First-principles data

When the (001) surface of BaTiN2 (space group P4/nmm) is calculated with r2SCAN, the semilocal IP is 1.79 eV and the E_vac − E_CBM (semilocal DFT) is 0.79 eV.
We ran r2SCAN+rVV10 on the (110) face of silver cadmium aluminum telluride (AgCdAlTe3) (space group C2221, No. 20) and found that its semilocal IP is 5.16 eV and its E_vac − E_CBM (semilocal DFT) is 3.70 eV.
When the (001) face of BaSiN2 (space group Cmce, No. 64) is calculated with r2SCAN, the semilocal IP is 3.50 eV and the E_vac − E_CBM (semilocal DFT) is 0.08 eV.